First-principles data

erbium-doped HfO₂ in the polar Pca2_1 phase, Er on 18.8% of cation sites with compensating V_O on 4.69% of O sites, zero pressure, one Hf₂₆Er₆O₆₁ SQS | r2SCAN+rVV10 (remark: the polar phase is strongly distorted) | mean Bader charge of Er: 2.22 e | mean Bader charge of Hf: 2.72 e | mean Bader charge of O: -1.38 e
α-quartz silicon dioxide [P3₂21], C_Si, charge 0, atom: O with 1 C at 1.40 Å and 1 Si at 1.64 Å, 1.4 Å from the defect | PBEsol ΔSCF on r2SCAN geometries (remark: such values missed their lab check) | core-level O 1s binding-energy shift (relative to the perfect crystal): 0.38 eV
gas-phase reaction Al(CH3CH(CH2)CH3)2F → Al(CH3CH(CH2)CH3)(CH3)F + CH3CHCH2 | optB88-vdW//PBE0-D3(BJ) (remark: the same calculation in ωB97M-V missed its lab check on main-group barriers) | activation enthalpy at 298 K (one step): 128.5 kJ/mol
initially bare amorphous InGaZnO4, after adsorbing 7.7 HCl per nm², reaction HCl(g) → HCl(surface, split or whole), 1.16 nm² cell | RPBE//r2SCAN+rVV10 (remark: not checked against measurements; a rebuilt layer, which a real surface needn't reach; one patch of a glass that a learned potential made) | mean reaction energy (from zero up to this coverage): -1.13 eV | mean reaction energy (from 6.0 per nm² up to this coverage): -0.82 eV
clean Si(100)-p(2×2) with buckled dimers, surface Si atom (bonded to 3 Si, and to O of the adsorbate; 0.5 Å below the adsorbate-free surface's top heavy atom) beside intact adsorbed Cr(CO)6, areal coverage of 0.85 per square nanometer | r2SCAN+rVV10 | shortest bond length Si-Si: 2.33 Å | longest bond length Si-Si: 2.35 Å | bond length Si-O (to the adsorbate): 1.83 Å
loss of one I atom from adsorbed ScI₂ to the Al/Sc-terminated Al₃Sc(111) surface, leaving ScI* and I* | r2SCAN+rVV10//rev-vdW-DF2 (remark: the same calculation in rev-vdW-DF2 missed its lab check) | activation barrier from the adsorbed reactant: 0.90 eV
clean (100) surface of TiN, reaction RuCp2 → C10H9Ru* + H* (by C-H scission, with the H going to the surface's N; RuCp2 = bis(cyclopentadienyl)ruthenium) at a full inhibitor layer of ethanol (bound by EtOH → C2H5O* + ½ H2; 6.7 per nm²), less one molecule per cell,, 1.78 nm² surface unit cell | r2SCAN+rVV10 (remark: not checked against measurements; a lower path may exist) | transition-state energy (relative to the separated reactants): 1.65 eV | shift of the transition-state energy by the inhibitor (inhibited less uninhibited surface, each at its best site): 1.41 eV
clean Ru(0001), diethyl disulfide adsorbed, 1.01 nm² surface unit cell | optB88-vdW//r2SCAN+rVV10 (remark: not checked against measurements) | molecular adsorption energy (negative if bound): -0.76 eV
bare NiSi(010), in the setting Pnma, whose b is the shortest axis, Si atom (in SiH2; bonded to 2 H, and to 2 Ni of the surface; one of 2 alike) of reacted Si2H6 (split into H4Si2 (on Ni) and 2 × H (on Si)), coverage 0.89 per nm² | PBEsol ΔSCF on r2SCAN+rVV10 geometries (remark: its lab check passed, but had no case like this; the thin slab distorts; the surface is metastable, as it has a lower form; other products may be lower) | core-level Si 2p3/2 binding energy (from the Fermi level, calibrated to one measured line): 99.30 eV | core-level Si 2p3/2 binding-energy shift (relative to the substrate's own line): -0.46 eV
rutile titania, Moᵢ, each chemical potential set to the energy per atom of the pure element | r2SCAN with HSE06 band edges (remark: a lower state may be missing; an unsure finite-size correction; not checked against measurements) | formation energy with Fermi level in mid gap: -3.48 eV | most stable charge with Fermi level in mid gap: 6 e
native oxide of molybdenum, modeled as amorphous MoO₃ with 4.1 OH per nm², reaction H2 → H* + H*, 1.46 nm² surface unit cell | optB88-vdW//r2SCAN+rVV10 (remark: r2SCAN+rVV10 missed its lab check on barriers; one patch of a glass that a learned potential made) | activation barrier (from the adsorbed state): 1.67 eV | transition-state energy (relative to the separated reactants): 1.53 eV
single Ta atom on freestanding monolayer 1H-TaS₂ with an O_S substitutional defect in the upper face | RPBE on rev-vdW-DF2 geometries (remark: the same calculation in r2SCAN+rVV10 missed its lab check) | binding energy (at its deepest site, against the free atom, positive if bound): 7.04 eV | energy relative to the free atom (at the transition state for passing through): -4.33 eV | energy relative to an adatom on the pristine sheet (at its deepest site): -0.66 eV | energy relative to an adatom on the pristine sheet (at the transition state for passing through): 2.05 eV